Simulation summary

| compound | space group | system | functional | remark | result |
|---|---|---|---|---|---|
| rhombohedral ordered Sn$_{0.25}$Si$_{0.25}$Ge$_{0.5}$ | R3m | +3% isotropic strain within the (0001) plane | SCAN | - | density of states within about 0.2 eV of the Fermi level 0.043 states/eV per atom; energy relative to the unstrained cell 19.85 meV/atom; mean in-plane stress, positive in tension 4.060 GPa |
| rhombohedral NiRu | R$\bar{3}$m | +3.6% biaxial strain in (0001), no Poisson relaxation | DFT-PBEsol | - | density of states within about 0.2 eV of the Fermi level 1.551 states/eV per atom; mean Fermi velocity 2.943 10⁵ m/s; energy relative to the unstrained cell 58.49 meV/atom; mean in-plane stress, positive in tension 19.90 GPa |
| cubic MoRu | Pm$\bar{3}$m | - | vdW-DF-cx | - | density of states within about 0.2 eV of the Fermi level 2.191 states/eV per atom; mean Fermi velocity 3.273 10⁵ m/s; largest spin moment on one atom 0.000 μB |
| In2Ga2AsP3 | Imm2 | at 0.5 GPa | PBE+D3(BJ) | - | density of states within about 0.2 eV of the Fermi level 0.350 states/eV per atom |
| monoclinic Pt$_3$Zn$_3$Sn$_2$ | Pm | +1.6% strain applied along the [010] axis | DFT-PBE | - | density of states within about 0.2 eV of the Fermi level 0.425 states/eV per atom; energy relative to the unstrained cell 0.675 meV/atom; uniaxial stress, positive in tension 0.642 GPa |
| hexagonal MgAu$_2$Al | P6$_3$/mmc | - | DFT (r2SCAN) | doubtful: the k-mesh, or the interpolation on it, may be too coarse | density of states within about 0.2 eV of the Fermi level 0.200 states/eV per atom |
| orthorhombic PtNiGe$_2$ | Pmn2$_1$ | -3% strain applied along the [010] axis | PBE+rVV10L | - | density of states within about 0.2 eV of the Fermi level 0.359 states/eV per atom |
| BaCuPbO4 | I4mm | - | DFT-PBEsol | - | density of states within about 0.2 eV of the Fermi level 0.380 states/eV per atom |
| rock-salt titanium carbide | - | at a pressure of 2 GPa | DFT (LDA) | - | density of states within about 0.2 eV of the Fermi level 0.146 states/eV per atom |
| ZrTaSi2 | Amm2 | - | DFT-PBE | - | density of states within about 0.2 eV of the Fermi level 0.455 states/eV per atom; mean Fermi velocity 4.937 10⁵ m/s |
| rhombohedral ZrTaC$_2$ | R$\bar{3}$m | - | PW91 | - | density of states within about 0.2 eV of the Fermi level 0.282 states/eV per atom; mean Fermi velocity 7.268 10⁵ m/s |
| rhombohedral TiMo | R$\bar{3}$m | - | DFT (r2SCAN) | - | density of states within about 0.2 eV of the Fermi level 1.155 states/eV per atom; mean Fermi velocity 4.228 10⁵ m/s; energy relative to the C2/m structure 113.4 meV/atom |
| hexagonal ZrWS$_4$ | P$\bar{6}$m2 | +1% isotropic strain within the (0001) plane | DFT-PBEsol | doubtful: the average over energy may be far from the value at the Fermi level itself, and can even change the other way | density of states within about 0.2 eV of the Fermi level 0.195 states/eV per atom |
| TiMoRu3Ir3 | P4mm | on the lattice of TiMoRu3Ni3 | BLYP | - | density of states within about 0.2 eV of the Fermi level 0.735 states/eV per atom |
| trigonal ordered IrSe$_{1.5}$Te$_{0.5}$ | P3m1 | - | PBE+D3(BJ) | - | density of states within about 0.2 eV of the Fermi level 0.720 states/eV per atom |
| Cu3Ti-type Cu$_3$Sn | - | - | DFT (LDA) | - | density of states within about 0.2 eV of the Fermi level 0.272 states/eV per atom |